## non-crystalline InGaZnO$_4$, In atom (bonded to 6 O; 3.19 Å from the defect) at an O vacancy (charge 0; the missing O was bonded to 1 In and 3 Zn; nearest metals In at 1.6 Å, Zn at 1.8 Å, Zn at 2.2 Å, Zn at 2.6 Å and In at 3.2 Å)
r2SCAN meta-GGA results
remark: such values missed their lab check, which had only other elements; a learned potential made the glass
C_Q (e²qQ/h) of ¹¹⁵In: -198 MHz
asymmetry parameter of the nuclear quadrupole interaction: 0.75